First-principles data

HSE06 on r2SCAN geometries predicts that an In atom (bonded to 6 O; 3.63 Å from the defect) at an O vacancy (charge 0; the missing O was bonded to 2 In and 1 Ga; nearest metals In at 1.5 Å, In at 1.8 Å, Ga at 2.2 Å, In at 3.6 Å and Ga at 3.7 Å) in amorphous In-Ga-Zn-O (In:Ga:Zn = 3:2:1) (remark: such values missed their lab check, which had only other elements; a learned potential made the glass; the structure isn't a minimum in HSE06) has a quadrupole coupling C_Q of ¹¹⁵In of -206 MHz.
HSE06 on r2SCAN geometries gives an In atom (with a share of the trapped electrons; neighbours O at 2.19, 2.24, 2.40 and 2.50 Å; nearest metal Zn at 2.62 Å; 1.8 Å from the defect) at an O vacancy with one H 2.8 Å away (charge -1; as H on metal; the missing O was bonded to 2 In and 1 Zn; the metals nearest to the vacant site are In at 1.8 Å, Zn at 1.9 Å, In at 2.5 Å, Zn at 2.7 Å and In at 3.6 Å) in amorphous indium-zinc oxide (5:1 In:Zn) (remark: such values missed their lab check, which had only other elements; a learned potential made the glass; it may ionize in a larger cell; metals trap two of the electrons, and in HSE06 such forms are almost never as stable as charge +1; the sign means little, as η is near 1) a quadrupole coupling C_Q of ¹¹⁵In of 234 MHz and a field-gradient asymmetry η of 0.87.
r²SCAN predicts that an In atom (bonded to 6 O at 2.08 to 2.25 Å) in amorphous In-Zn oxide (In:Zn = 1:2) (defect-free, quenched sample 5) (remark: such values missed their lab check, which had only other elements; a learned potential made the glass) has a quadrupole coupling C_Q of ¹¹⁵In of -155 MHz and a field-gradient asymmetry η of 0.56.
HSE06 on r2SCAN geometries gives an In atom (bonded to 5 O; 3.02 Å from the defect) at interstitial H (charge -1; as a hydroxyl; nearest metals Zn at 2.3 Å, In at 2.5 Å, Zn at 2.5 Å, Zn at 2.7 Å and In at 3.0 Å) in amorphous indium-zinc oxide (1:1 In:Zn) (remark: such values missed their lab check, which had only other elements; a learned potential made the glass; it may ionize in a larger cell; metals trap two of the electrons, and in HSE06 such forms are almost never as stable as charge +1; includes a lasting rearrangement of the glass; the sign means little, as η is near 1) a quadrupole coupling C_Q of ¹¹⁵In of -270 MHz.
r²SCAN gives an In atom (bonded to 5 O; 2.55 Å from the defect) (the lower in coupling of 2 such) at interstitial H (charge +1; as a hydroxyl; nearest metals In at 2.5 Å, In at 2.6 Å, In at 2.6 Å, In at 2.7 Å and In at 3.2 Å) in amorphous In-Ga-Zn-O (In:Ga:Zn = 10:1:1) (remark: such values missed their lab check, which had only other elements; a learned potential made the glass) a quadrupole coupling C_Q of ¹¹⁵In of -279 MHz and a field-gradient asymmetry η of 0.40.
LAK on r2SCAN geometries predicts that an In atom (bonded to 5 O; to 6 O without the defect; 3.61 Å from the defect) at an O vacancy with one H 3.5 Å away (charge -1; as H on metal; the missing O was bonded to 1 In and 3 Zn; the metals nearest to the vacant site are Zn at 1.5 Å, Zn at 2.0 Å, Zn at 2.1 Å, In at 2.1 Å and In at 3.5 Å) in amorphous indium-zinc oxide (1:3 In:Zn) (remark: such values missed their lab check, which had only other elements; a learned potential made the glass; it may ionize in a larger cell; metals trap two of the electrons, and in HSE06 such forms are almost never as stable as charge +1) has a quadrupole coupling C_Q of ¹¹⁵In of 284 MHz.
LAK on r2SCAN geometries gives an In atom (bonded to 7 O; 3.68 Å from the defect) at an O vacancy holding two H (charge 0; as two H on metals; the missing O was bonded to 1 In and 2 Ga; nearest metals Ga at 1.9 Å, Ga at 2.0 Å, In at 2.5 Å, In at 3.1 Å and In at 3.3 Å) in amorphous indium-gallium oxide (2:1 In:Ga) (remark: such values missed their lab check, which had only other elements; a learned potential made the glass) a quadrupole coupling C_Q of ¹¹⁵In of 165 MHz.
LAK on r2SCAN geometries gives an In atom (bonded to 6 O; 3.75 Å from the defect) at an O vacancy (charge +2; the missing O was bonded to 2 In and 1 Ga; nearest metals Ga at 2.0 Å, In at 2.2 Å, In at 2.5 Å, Ga at 3.3 Å and Zn at 3.6 Å) in amorphous In-Ga-Zn oxide (In:Ga:Zn = 2:1:2) (remark: such values missed their lab check, which had only other elements; a learned potential made the glass; includes a lasting rearrangement of the glass) a quadrupole coupling C_Q of ¹¹⁵In of 90 MHz.
HSE06 on r2SCAN geometries gives an In atom (bonded to 6 O at 2.08 to 2.31 Å) in amorphous indium-gallium oxide (3:1 In:Ga) (defect-free, quenched sample 5) (remark: such values missed their lab check, which had only other elements; a learned potential made the glass) a quadrupole coupling C_Q of ¹¹⁵In of -120 MHz.
r²SCAN predicts that an In atom (bonded to 5 O; 3.73 Å from the defect) at an O vacancy holding one H (charge +1; as H on metal; the missing O was bonded to 2 In and 2 Zn; nearest metals Zn at 1.7 Å, In at 2.0 Å, In at 2.6 Å, Zn at 2.8 Å and Zn at 3.0 Å) in amorphous In-Ga-Zn oxide (In:Ga:Zn = 5:1:6) (remark: such values missed their lab check, which had only other elements; a learned potential made the glass) has a quadrupole coupling C_Q of ¹¹⁵In of 85 MHz and a field-gradient asymmetry η of 0.44.
r²SCAN gives an In atom (bonded to 6 O at 2.12 to 2.34 Å) in amorphous In-Ga-Zn oxide (In:Ga:Zn = 3:1:1) (defect-free, quenched sample 5) (remark: such values missed their lab check, which had only other elements; a learned potential made the glass) a quadrupole coupling C_Q of ¹¹⁵In of -110 MHz and a field-gradient asymmetry η of 0.20.
HSE06 on r2SCAN geometries gives an In atom (bonded to 5 O; 3.74 Å from the defect) at an O vacancy (charge +2; the missing O was bonded to 2 In and 1 Ga; nearest metals In at 2.3 Å, In at 2.4 Å, Ga at 3.3 Å, In at 3.4 Å and In at 3.6 Å) in amorphous indium-gallium oxide (1:1 In:Ga) (remark: such values missed their lab check, which had only other elements; a learned potential made the glass) a quadrupole coupling C_Q of ¹¹⁵In of 140 MHz.
HSE06 on r2SCAN geometries predicts that an In atom (bonded to 6 O; to 5 O without the defect; 3.64 Å from the defect) at an O vacancy with one H 2.6 Å away (charge -1; as H on metal; the missing O was bonded to 1 In, 1 Ga and 2 Zn; the metals nearest to the vacant site are Ga at 1.6 Å, In at 1.7 Å, Zn at 2.2 Å, Zn at 2.3 Å and Zn at 3.6 Å) in amorphous In-Ga-Zn-O (In:Ga:Zn = 2:1:1) (remark: such values missed their lab check, which had only other elements; a learned potential made the glass; metals trap two of the electrons, and in HSE06 such forms are almost never as stable as charge +1) has a quadrupole coupling C_Q of ¹¹⁵In of 306 MHz.
LAK on r2SCAN geometries predicts that an In atom (bonded to 6 O; 2.99 Å from the defect) at interstitial H (charge -1; as H on metal; nearest metals Zn at 1.6 Å, In at 2.4 Å, Ga at 2.9 Å, In at 3.0 Å and In at 3.0 Å) in amorphous In-Ga-Zn oxide (In:Ga:Zn = 4:1:1) (remark: such values missed their lab check, which had only other elements; a learned potential made the glass; usually not the lowest form at this charge) has a quadrupole coupling C_Q of ¹¹⁵In of -67 MHz.
r²SCAN gives an In atom (bonded to 5 O; 3.85 Å from the defect) at an O vacancy (charge +2; the missing O was bonded to 4 In; nearest metals In at 2.3 Å, In at 2.4 Å, In at 2.5 Å, In at 2.6 Å and Ga at 3.5 Å) in amorphous In-Ga-Zn-O (In:Ga:Zn = 3:1:2) (remark: such values missed their lab check, which had only other elements; a learned potential made the glass) a quadrupole coupling C_Q of ¹¹⁵In of -213 MHz and a field-gradient asymmetry η of 0.36.
LAK on r2SCAN geometries gives an In atom (with a share of the trapped electrons; neighbours O at 2.13, 2.13, 2.18 and 2.54 Å; nearest metal Ga at 2.62 Å; 1.84 Å from the defect) at an O vacancy holding one H (charge -1; as H on metal; the missing O was bonded to 1 In and 2 Ga; nearest metals Ga at 1.7 Å, In at 1.8 Å, Ga at 2.1 Å, Ga at 3.0 Å and Ga at 3.5 Å) in amorphous In-Ga-Zn-O (In:Ga:Zn = 2:3:1) (remark: such values missed their lab check, which had only other elements; a learned potential made the glass; the structure isn't a minimum in HSE06; metals trap two of the electrons, and in HSE06 such forms are almost never as stable as charge +1; includes a lasting rearrangement of the glass) a quadrupole coupling C_Q of ¹¹⁵In of -374 MHz and a field-gradient asymmetry η of 0.33.